[RPBE+D4] wurtzite AlN (P63mc), +2.4% shear strain between [0001] and [1-100]: E_strained − E_unstrained = 2.074 meV/atom, shear component of the stress tensor = 2.681 GPa
[MACE-MPA-0 (machine-learned potential)] rhombohedral ordered Cd₀.₂Zn₀.₈Se (R3m, rhombohedral), -1.5% (0001) biaxial strain, out-of-plane dimension fixed: E_strained − E_unstrained = 4.516 meV/atom, mean biaxial stress (tension positive) = -2.004 GPa
[PET-OMat-S (machine-learned potential)] Mo₂W₂Se₃STe₄, ultrathin sheet, in-plane εxx = εyy = +0.5%: E_strained − E_unstrained = 0.652 meV/atom, mean in-plane 2D stress (positive = tensile) = 0.614 N/m
[LDA] tetragonal PbO, -1.5% (001) biaxial strain, out-of-plane dimension fixed: E_strained − E_unstrained = 4.592 meV/atom, mean biaxial stress (tension positive) = -2.709 GPa
[PET-OMAD-S (machine-learned potential)] monoclinic Mo₂W₅C₇ (Cm, monoclinic), +1.2% [001] uniaxial strain: E_strained − E_unstrained = 2.616 meV/atom, uniaxial stress σ (positive in tension) = 6.868 GPa
[CHGNet 0.3.0 (machine-learned potential)] tetragonal V₂BiYO₈ (I-4m2, tetragonal), (110) biaxial strain, ε = +1.5%: E_strained − E_unstrained = 2.218 meV/atom, mean biaxial stress (tension positive) = 1.655 GPa
[PET-OMAD-S (machine-learned potential)] monoclinic BiBaO₃ (C2/m, monoclinic), (100) biaxial strain, ε = +2%: E_strained − E_unstrained = 9.008 meV/atom, mean biaxial stress (tension positive) = 4.299 GPa
[GFN1-xTB (tight binding)] wurtzite InP (P63mc), -1.6% uniaxial strain along [1-100]: E_strained − E_unstrained = 1.570 meV/atom, uniaxial stress σ (positive in tension) = -1.174 GPa
[LDA] monoclinic Ga₃In₅Te₃Se₅ (Cm, monoclinic), -2% [010] uniaxial strain: E_strained − E_unstrained = 2.351 meV/atom, uniaxial stress σ (positive in tension) = -1.337 GPa
[r2SCAN] HfS3, sheet, +1.6% biaxial strain in its plane: E_strained − E_unstrained = 4.688 meV/atom, mean in-plane 2D stress (positive = tensile) = 2.084 N/m
[SevenNet-0 (machine-learned potential)] monoclinic NiPtIr₂Si₄ (Pm, monoclinic), (100) biaxial strain, ε = -1%: E_strained − E_unstrained = 2.135 meV/atom, mean biaxial stress (tension positive) = -2.390 GPa
[PBEsol] monoclinic ordered In₀.₅Al₁.₅O₃ (Cm, monoclinic), (010) biaxial strain, ε = +1.6%: E_strained − E_unstrained = 5.575 meV/atom, mean biaxial stress (tension positive) = 5.395 GPa
[PBEsol] monoclinic AlIn₆As₅Sb₂ (Cm, monoclinic), +1% [010] uniaxial strain, lateral dimensions fixed: E_strained − E_unstrained = 0.811 meV/atom, uniaxial stress σ (positive in tension) = 0.904 GPa
[PBE] rhombohedral ordered Ga₀.₅Al₁.₅S₃ (R3, rhombohedral), +1.6% (0001) biaxial strain, out-of-plane dimension fixed: E_strained − E_unstrained = 6.135 meV/atom, mean biaxial stress (tension positive) = 3.470 GPa
[rigid-ion Morse (force field)] orthorhombic Ti₂ZrBa₃O₉ (Pmm2, orthorhombic), [010]–[100] shear strain: +3.38% (remark: doubtful): E_strained − E_unstrained = 5.306 meV/atom, shear component of the stress tensor = 3.721 GPa
[PBE+D3(BJ)] rock-salt LaP (Fm-3m, cubic), (001) biaxial strain, ε = +3%: E_strained − E_unstrained = 27.46 meV/atom, mean biaxial stress (tension positive) = 5.045 GPa
[PBEsol] PbZrO3 (Pnma), +3% uniaxial strain along [010], other dimensions held: E_strained − E_unstrained = 9.126 meV/atom, uniaxial stress σ (positive in tension) = 7.170 GPa
[SevenNet-l3i5 (machine-learned potential)] tetragonal ZrHfGe₂O₈ (I-4m2, tetragonal), (001) biaxial strain, ε = -4.5%: E_strained − E_unstrained = 57.31 meV/atom, mean biaxial stress (tension positive) = -18.27 GPa
[SevenNet-l3i5 (machine-learned potential)] HfSn3O8 (C2/m), +2.4% biaxial strain in the (001) plane: E_strained − E_unstrained = 10.88 meV/atom, mean biaxial stress (tension positive) = 5.706 GPa
[MACE-MPA-0 (machine-learned potential)] Fe2Ni (I4/mmm), +0.8% biaxial strain in the (001) plane: E_strained − E_unstrained = 0.914 meV/atom, mean biaxial stress (tension positive) = 1.538 GPa
[AM05] alpha2-GaTi₃, -1.5% [11-20] uniaxial strain: E_strained − E_unstrained = 1.401 meV/atom, uniaxial stress σ (positive in tension) = -2.075 GPa
[PBEsol] Mg2Zn3O5 (Imm2), -1.5% biaxial strain in the (001) plane: E_strained − E_unstrained = 1.784 meV/atom, mean biaxial stress (tension positive) = -1.561 GPa
[MACE-MPA-0 (machine-learned potential)] rock-salt SrTe, (001) biaxial strain, ε = -0.8%: E_strained − E_unstrained = 1.376 meV/atom, mean biaxial stress (tension positive) = -0.743 GPa
[r2SCAN] trigonal ZnMg₂O₃ (P-3m1, trigonal), (0001) biaxial strain, ε = +2.4%: E_strained − E_unstrained = 12.23 meV/atom, mean biaxial stress (tension positive) = 8.712 GPa